1. MnFe3Pt12 (space group No. 229): MACE-MPA-0 (machine-learned potential) (remark: not the ground state) bulk modulus 244 GPa
2. BaSrLi2S2F2 (space group No. 99): SevenNet-0 (machine-learned potential) bulk modulus 51 GPa
3. dry ice (carbon dioxide): r2SCAN+rVV10 bulk modulus 14 GPa [expt.: bulk modulus 6.35 GPa (150 K, adiabatic)]
4. Li2CoCrO4 (space group C2/m): PET-OMat-S (machine-learned potential) bulk modulus 129 GPa
5. Ba2AuN (space group No. 166): r²SCAN bulk modulus 40 GPa
6. Y2Cu2O5 (space group No. 84): GGA-PBEsol bulk modulus 160 GPa
7. AlS2 (space group P-1), on the lattice of GaS2: BEEF-vdW bulk modulus 15 GPa
8. Mn2Fe9Co (space group P-6m2): MEAM (force field) bulk modulus 172 GPa
9. ordered Ba0.75Ca0.25Se (space group No. 123): PET-OMat-S (machine-learned potential) bulk modulus 37 GPa
10. Co3Pd5 (space group P4/mmm): GGA-PBEsol bulk modulus 209 GPa
11. HfNbSi4C6 (space group No. 8): MACE-MPA-0 (machine-learned potential) bulk modulus 157 GPa
12. RhGa2 (space group No. 225): PET-OMat-S (machine-learned potential) bulk modulus 108 GPa
13. BaSrCd2 (space group R3m): r²SCAN bulk modulus 15 GPa
14. silicon ditelluride (space group No. 205): r²SCAN bulk modulus 55 GPa
15. ordered Ba0.25Ca0.75O (space group No. 221), lattice fixed to that of SrCa3O4: HSE06 (remark: doubtful: two programs disagree under PBEsol) bulk modulus 142 GPa
16. PdZn2Al (space group No. 194): PET-OMat-S (machine-learned potential) bulk modulus 104 GPa
17. Sc2TiPd (space group No. 123): r²SCAN bulk modulus 94 GPa
18. Ca2PtNi3 (space group R-3m): MACE-MPA-0 (machine-learned potential) bulk modulus 94 GPa
19. Fe3Pd8 (space group No. 12): r²SCAN bulk modulus 183 GPa
20. Hf2ZrNi4Si4 (space group No. 71): GGA-PBEsol bulk modulus 189 GPa
21. BaAuZn2Ge (space group No. 107): HSE06 bulk modulus 60 GPa
22. CdHg3STe3 (space group No. 38): MACE-MPA-0 (machine-learned potential) bulk modulus 36 GPa
23. CaLaGa4 (space group No. 216): HSE06 bulk modulus 60 GPa
24. Fe6Mn3PdNi2 (space group No. 123): SevenNet-0 (machine-learned potential) bulk modulus 226 GPa
25. Ti4CrMoNi2 (space group No. 123): PET-OMat-S (machine-learned potential) bulk modulus 151 GPa
26. La2Ag2Cu (space group No. 12): PET-MAD-S 1.6 (machine-learned potential) bulk modulus 61 GPa
27. LaZn4Ga2 (space group No. 65): GGA-PBEsol bulk modulus 83 GPa
28. Mg3IrAu2 (space group P4/mmm): PET-OMat-S (machine-learned potential) bulk modulus 94 GPa
29. Ca3Ta2O3Se4 (space group No. 173): SevenNet-l3i5 (machine-learned potential) bulk modulus 49 GPa
30. Hf2SiGeO8 (space group No. 119): SevenNet-l3i5+D3(BJ) (machine-learned potential) bulk modulus 221 GPa
31. MoWB (space group No. 127): r²SCAN bulk modulus 324 GPa
32. lanthanum tribromide (space group No. 148): HSE06+D3 bulk modulus 8 GPa